DFT results

r2SCAN run on Ag2HgSe2 (C2/m), neutral F at an interstitial site, supercell of 35 atoms finished: maximum displacement of a host atom from its unrelaxed position = 0.278 Å
r2SCAN run on Mg7TiH16 (Fm-3m), neutral Mg vacancy (site 1 of 2), 24-atom cell (remark: doubtful) finished: spin polarization near the Fermi level = 51.02 %